Formula  Space group  Functional  Remark  Result  experimental value
CuAu(101) deposited on La2SiO5(−101)  -  r2SCAN+rVV10 with HSE06 band edges  -  electron barrier 3.30 eV  -
Pnnm InS(101) on R-3m Ba3Nb2O8(0001)  -  r2SCAN+rVV10 with HSE06 band edges  -  valence offset (film less substrate) 3.08 eV; conduction offset (film less substrate) -1.22 eV  -
P-62m SrAs(10-10) on Ia-3 Mg3P2(110)  -  r2SCAN+rVV10  -  work of separation 1.12 J/m²; shortest distance across 2.70 Å; interface dipole -1.21 eV  -
P21/m ZrTe3(001) on Pm-3m TlBr(100)  -  r2SCAN+rVV10  -  shortest distance across 3.65 Å; interface dipole 0.0798 eV  -
Rh2B  Pnma  DFT-r2SCAN  -  bulk modulus 229 GPa  -
Sr4As2O(110) (I4/mmm)/CuInSe2(101) (I-42d) heterojunction  -  r2SCAN+rVV10 with HSE06 band edges  -  valence offset (film less substrate) 0.331 eV; conduction offset (film less substrate) 1.34 eV  -
GaAs0.875P0.125/In0.375Ga0.625P heterojunction, (001) orientation, at the in-plane lattice constant of In0.375Ga0.625P  -  HSE06 + spin-orbit coupling  -  electron barrier from the first layer into the second 0.136 eV; hole barrier from the first layer into the second 0.437 eV; calculated first layer's gap 1.48 eV; calculated second layer's gap 2.06 eV  -
Na0.5Ag0.5TaO3/KTaO3 heterojunction, (001) orientation, at the in-plane lattice constant of K0.5Ag0.5TaO3  -  a dielectric-dependent hybrid + spin-orbit coupling  -  hole barrier from the first layer into the second 0.508 eV; calculated first layer's gap 3.62 eV; calculated second layer's gap 3.81 eV  -
Pt(111) deposited on Hf-ended SrHfO3(010)  -  r2SCAN+rVV10  -  spacing 2.18 Å  -
GaPO4(0001) (P3_121)/WSe2(0001) (P6_3/mmc) heterojunction  -  r2SCAN+rVV10 with HSE06 band edges  -  valence offset (film less substrate) -3.19 eV; conduction offset (film less substrate) 2.11 eV  -
TaB2(10-12) (P6/mmm)/ZnTe(100) (F-43m), fit 2  -  r2SCAN+rVV10  this method failed a lab check: work of separation  work of separation 1.90 J/m²  -
RbIO3(11-20) (R3m)/Si(110) (Fd-3m), fit 2  -  r2SCAN+rVV10  -  work of separation 1.22 J/m²; shortest distance across 1.63 Å; interface dipole -0.980 eV  -
ZrGe2(001) (Cmcm)/NiS(11-20) (R3m)  -  r2SCAN+rVV10  -  work of separation 1.71 J/m²; shortest distance across 2.33 Å; contact potential -1.44 eV  -
TiN(100) (Fm-3m)/CaIn2P2(0001) (P6_3/mmc)  -  r2SCAN+rVV10  this method failed a lab check: work of separation  work of separation 1.28 J/m²  -
Ti on CdS(0001)  -  r2SCAN with HSE06 band edges  this method failed a lab check: a barrier's change between two contacts on one III–V crystal; this method failed a lab check: a barrier's change between two nitrides or other such compounds on Si or Ge  electron barrier -0.375 eV; hole barrier 2.54 eV  Ti on CdS: Schottky barrier for electrons 0.84 eV (300 K, n-type; average where reported values spread)
RuAl(110) (Pm-3m)/BeSiN2(010) (Pna2_1)  -  r2SCAN+rVV10  this method failed a lab check: work of separation  work of separation 2.48 J/m²  -
CdSe(100) (F-43m)/LiRhO2(10-14) (R-3m) heterojunction  -  r2SCAN+rVV10 with HSE06 band edges  -  valence offset (film less substrate) 0.0865 eV; conduction offset (film less substrate) -1.91 eV  -
ScSb(100) (Fm-3m)/BaMoO4(001) (I4_1/a), fit 2  -  r2SCAN+rVV10  -  shortest distance across 2.07 Å; interface dipole 1.03 eV  -
Cu(110) (Fm-3m)/VB(010) (Cmcm), fit 3  -  r2SCAN+rVV10  -  work of separation 4.12 J/m²; shortest distance across 2.14 Å; contact potential 0.609 eV  -
Pt(110) (Fm-3m)/MgTa2O6(101) (P4_2/mnm) contact  -  r2SCAN+rVV10 with HSE06 band edges  this method failed a lab check: a barrier's change between two metals on one substrate  electron barrier 1.93 eV; hole barrier 2.52 eV  -
I-42d SiO2(101) on P42/mbc SeO2(100)  -  r2SCAN+rVV10 with HSE06 band edges  -  valence offset (film less substrate) -1.24 eV; conduction offset (film less substrate) 1.57 eV  -
SrSe(100) (Fm-3m)/CuCrO2(11-20) (R-3m) heterojunction  -  r2SCAN+rVV10 with HSE06 band edges  -  valence offset (film less substrate) -0.0464 eV; conduction offset (film less substrate) -0.367 eV  -
CuPd(110) deposited on LiNbO3(11−20)  -  r2SCAN+rVV10  -  spacing 1.81 Å  -
Ba2MgWO6(110) (Fm-3m)/Ba3As2O8(01-12) (R-3m), fit 2  -  r2SCAN+rVV10  -  work of separation 1.14 J/m²; shortest distance across 2.60 Å; interface dipole 0.531 eV  -
Si3Ge(112) (P-4m2) [diamond structure (110)]/Ga2AsP(112) (P-4m2) [zincblende (110)]  -  r2SCAN+rVV10  -  work of separation 2.53 J/m²; shortest distance across 2.29 Å; interface dipole 0.144 eV  -
Pb2OClF(010) (Cmme)/PbS(100) (Fm-3m) heterojunction  -  r2SCAN+rVV10 with HSE06 band edges  -  valence offset (film less substrate) -2.56 eV; conduction offset (film less substrate) 0.331 eV  -
NaInSe2(11-20) (R-3m)/ZrS2(0001) (P-3m1) heterojunction  -  r2SCAN+rVV10 with HSE06 band edges  -  valence offset (film less substrate) 0.855 eV; conduction offset (film less substrate) 0.966 eV  -
HfO2(100) (P4_2/nmc)/GaSb(110) (F-43m)  -  r2SCAN+rVV10  -  work of separation 0.952 J/m²; shortest distance across 1.82 Å; interface dipole -1.43 eV  -
Al(100) (Fm-3m)/SiS2(010) (Ibam)  -  r2SCAN+rVV10  this method failed a lab check: work of separation  work of separation 0.232 J/m²  -
Fm-3m Au(111) on Pnna BiTaO4(010)  -  r2SCAN+rVV10  -  shortest distance across 3.20 Å; interface dipole 0.905 eV  -
P4/nmm CuMnAs(001) on Pnma InSbS3(001)  -  r2SCAN+rVV10 with HSE06 band edges  this method failed a lab check: a barrier's change between two metals on one substrate  electron barrier 0.530 eV; hole barrier 1.62 eV  -
P63/mmc Hf(0001) on P-4m2 Ga2AsP(112) [zincblende (110)]  -  r2SCAN+rVV10  this method failed a lab check: work of separation  work of separation 2.86 J/m²  -